Simulation summary

[r²SCAN] LiThNSe (R3̄m), Pb replacing Li, 1 in 8 (remark: doubtful: the moment doesn't fit the electron count, so bands are partly filled on this k-mesh): cell spin magnetic moment = 0.556 μB, maximum site-projected spin moment = 0.085 μB
[OFR2] (112̄0)-oriented CuIrS₂ surface (R3̄m), 10.7 Å film: electron affinity (EA) = 4.84 eV
[r²SCAN] Nb₂MnFe₂Al (Cmcm): average bond length from Fe to its 12 closest atoms = 2.663 angstrom
[r²SCAN+SOC] La₂Cu₂O₅ (P4₂/m), Ba replacing La, 1 in 8 (remark: doubtful: it includes the strain energy of another functional's geometry): energy of substitution = 3.01 eV
[PBEsol] Ca₃MnGa₃Ge₂ (P6̄2m): formation energy from the elements = -0.43 eV per atom
[PBEsol] Ga₅Al₇ (C2/m), neutral vacancy on the Ga sublattice (next to 8 Al and 4 Ga), 36-atom cell, Al-rich (remark: doubtful): defect formation enthalpy ΔHf = 0.50 eV
[r²SCAN] chalcopyrite ZnGeP2 (I-42d), Te substituting for Ge, 1 in 8: calculated highest occupied to lowest unoccupied eigenvalue gap = 0.030 eV
[r²SCAN] (110)-oriented alpha-MnO₂ surface, 13.7 Å film (remark: not the ground state): ionization potential (IP) = 7.38 eV
[HSE06] WV3SeTe7 (Cm), neutral O interstitial, 36-atom cell: near-Fermi-level density of states (DOS, window half-width ≈ 0.4 eV) = 0.267 states/eV per atom, spin polarization ratio near the Fermi energy = 0.79 %, cell spin magnetic moment = 12.82 μB, maximum site-projected spin moment = 1.673 μB
[LDA] (0001)-oriented Sc₄Ir₂Rh surface (R3̄m), 21.9 Å film (remark: doubtful: it includes the strain energy of another functional's geometry): γ_surf = 1.25 J/m2
[r²SCAN] HfZrSn (P6̄2m): near-Fermi-level density of states (DOS, window half-width ≈ 0.2 eV) = 0.473 states/eV per atom
[r²SCAN+D4] BiSbSe₂Te (R3m), freestanding sheet, 1 layer: ionization potential (IP) = 5.79 eV
[SOGGA] CuInS₂ (Pnma) (remark: doubtful): harmonic average of the effective mass of holes over crystal directions = 0.791 m_0; vs measured: CuInS2 (roquesite, I-42d): hole mass = 1.3 m_e (Hall effect)
[PBEsol] BeCd₄Te₅ (Imm2): formation energy from the elements = -0.35 eV per atom
[HSE06] Ga2Al3O8 (C2/m), P substituting for O (site 1 of 3), 1 in 16: energy of substitution = 2.93 eV
[r²SCAN] La₃Pd₈Cu (Cm), neutral vacancy on the La sublattice (next to 1 Cu, 3 La and 12 Pd), 36-atom cell, from the pure elements: defect formation enthalpy ΔHf = 2.39 eV
[PET-OMat-S (machine-learned potential)] Zr₄Zn₂S (C2/m): VRH shear modulus G = 51.93 GPa, aggregate Young's modulus Y (VRH) = 134.2 GPa, ν_VRH = 0.292, polycrystalline longitudinal sound velocity = 5.258 km s⁻¹, transverse elastic wave velocity in the polycrystal = 2.852 km s⁻¹, θD^el = 351.3 K
[PET-OMat-S (machine-learned potential)] IrNi6Cu2Ag3 (Immm): average volume per atom = 12.9 Å³ per atom
[LDA] Pt2SSe2Te (Cm), Sb substituting for Te (site 2 of 2), 25% Sb: near-Fermi-level density of states (DOS, window half-width ≈ 0.4 eV) = 0.247 states/eV per atom
[r²SCAN+D3(BJ)] Hf2VS3Se3 (Cm), sheet, 1 layer: total magnetic moment per atom = 0.12 μ_B/atom
[PBEsol] Hf₂ZrC₂N (P3̄m1), neutral antisite Zr on the Hf sublattice, 24-atom cell, from the pure elements: defect formation enthalpy ΔHf = 0.07 eV
[r²SCAN] CoPd4Al5 (P4/mmm): total magnetic moment per atom = 0.09 μ_B/atom
[PBEsol] AgSnBi (R3̄m): B0 = 44 GPa
[r²SCAN] (100)-oriented Zn₃Sb₂ surface (P1̄), 8.4 Å film: electron affinity (EA) = 3.87 eV
[r²SCAN] Ba₈Pd₄Te₃S (C2/m): formation energy from the elements = -1.25 eV per atom
[HSE06] Nb₅Ge₂Sb (Fmmm), As replacing Sb, 1 in 4: energy of substitution = -0.78 eV
[optB88-vdW] (100)-oriented LaTaGe surface (P4/nmm), 6.1 Å film (remark: doubtful: it includes the strain energy of another functional's geometry): γ_surf = 1.71 J/m2
[HSE06] Pt2Te (P63/mmc), I substituting for Te, 1 in 8: near-Fermi-level density of states (DOS, window half-width ≈ 0.4 eV) = 0.382 states/eV per atom
[r²SCAN] SrCu4Sn (F-43m), Fe substituting for Cu, 1 in 16: calculated highest occupied to lowest unoccupied eigenvalue gap = 0.000 eV
[r²SCAN] Hf₂VZn (P4/mmm), neutral antisite Zn on the vanadium sublattice, 32-atom cell, from the pure elements (remark: doubtful: the cells may be in different spin or electronic states, so their differences needn't come from the stated change): defect formation enthalpy ΔHf = -3.09 eV
[r²SCAN] Co₆PdNi (P3m1): near-Fermi-level density of states (DOS, window half-width ≈ 0.4 eV) = 0.828 states/eV per atom, spin polarization ratio near the Fermi energy = -66.79 %, maximum site-projected spin moment = 2.038 μB
[EAM (force field)] MoNi3 (P63/mmc), (10-10) surface, 8.7 Å film: γ_surf = 1.75 J/m2